Simulation summary

PdV7 (I4/mmm), Va_V^{0} (next to 2 Pd and 12 V), supercell size: 32 atoms, chemical potential limit: V-rich by r2SCAN-L (remark: doubtful: it includes the strain energy of another functional's geometry) => formation energy 2.65 eV
HfSeHBr, Va_Se^{0} in a sheet, 36 atoms per supercell, pure elements as reference by DFT (r2SCAN) => formation energy 3.33 eV
Ga2Cu4LaCa2 (C2/m), Va_Ca^{0}, 27 atoms per supercell, pure elements as reference by PET-OMat-S (machine-learned potential) => formation energy 1.97 eV
Ni2CuAl5 (R3m), neutral Al vacancy (site 2 of 5), 32-atom cell, from the pure elements by DFT (PBEsol) => formation energy 0.88 eV
Zn3HgSeTe3 (Amm2), Va_Zn^{0} (next to 1 Se and 3 Te), 32 atoms per supercell, pure elements as reference by DFT (r2SCAN) => formation energy 2.07 eV
ZrSi3O8 (Cmmm), Va_Si^{0} (site 2 of 2), 24 atoms per supercell, pure elements as reference by DFT (PBEsol) (remark: doubtful) => formation energy 12.48 eV
Ga8P6AsSb (Amm2), Va_P^{0} (site 3 of 3), 32 atoms per supercell, pure elements as reference by hybrid DFT (HSE06) (remark: doubtful: it includes the strain energy of another functional's geometry) => formation energy 3.88 eV
FeMnScB2 (I-4m2), N_i^{0}, 25 atoms per supercell, pure elements as reference by DFT (PBEsol) => formation energy -0.47 eV
TaSnTiS6 (Cm), Va_S^{0} (next to 2 Sn and 1 Ti), 27 atoms per supercell, pure elements as reference by PET-OMat-S (machine-learned potential) (remark: doubtful: it includes the strain energy of another functional's geometry) => formation energy 0.82 eV
Zn2TlCsSb2 (P-3m1), Va_Zn^{0}, 24 atoms per supercell, pure elements as reference by MACE-MPA-0 (machine-learned potential) => formation energy 0.82 eV
TiHf3O8 (P-43m), Hf_i^{0}, 24 atoms per supercell, pure elements as reference by DFT (PBEsol) (remark: doubtful: two programs disagree under PBEsol) => formation energy 2.98 eV
MgBa2P2 (Ibam), Va_Mg^{0}, 30 atoms per supercell, pure elements as reference by DFT (r2SCAN) => formation energy 2.95 eV
Al2Sc6N (Fm-3m), H_i^{0}, 36 atoms per supercell, pure elements as reference by DFT (PBEsol) => formation energy -0.87 eV
Ga3PdSr3 (P-1), Va_Pd^{0}, 28 atoms per supercell, pure elements as reference by hybrid DFT (HSE06) (remark: doubtful: it includes the strain energy of another functional's geometry) => formation energy 2.23 eV
In2PdPt2Zr3Mg (Cm), In_Zr^{0} (13-fold site), 27 atoms per supercell, pure elements as reference by PET-OMat-S (machine-learned potential) => formation energy 1.22 eV
MgScIrPt (P4mm), neutral Mg vacancy, 32-atom cell, from the pure elements by MACE-MPA-0 (machine-learned potential) => formation energy 2.67 eV
MoNbTi6C4 (R3m), H_i^{0}, 24 atoms per supercell, pure elements as reference by DFT (PBEsol) => formation energy -0.98 eV
K2ZnTe2 (C2/c), neutral Te vacancy, 30-atom cell, from the pure elements by BLYP (remark: doubtful: it includes the strain energy of another functional's geometry) => formation energy 2.24 eV
HgZn6Te7 (P1), neutral Zn-on-Te antisite (site 6 of 7), 28-atom cell, from the pure elements by DFT (PBEsol) => formation energy 3.35 eV
BSe, Va_B^{0} in a sheet, supercell size: 36 atoms, chemical potential limit: B-rich by WC (remark: doubtful: it includes the strain energy of another functional's geometry) => formation energy 1.86 eV
HgCd6Se7 (R3m), Va_Se^{0} (site 1 of 7), 42 atoms per supercell, pure elements as reference by DFT (r2SCAN) => formation energy 3.02 eV
hollandite-type Cr4KO8, Va_O^{0} (site 1 of 2), 26 atoms per supercell, pure elements as reference by SOGGA (remark: doubtful: it includes the strain energy of another functional's geometry) => formation energy 4.28 eV
TaNb5Ir2 (P-4m2), neutral Ir-on-Ta antisite, 32-atom cell, from the pure elements by optB88-vdW (remark: doubtful: it includes the strain energy of another functional's geometry) => formation energy 0.03 eV
PtIrBaO6 (P312), Va_O^{0}, 27 atoms per supercell, pure elements as reference by DFT (r2SCAN) => formation energy 2.52 eV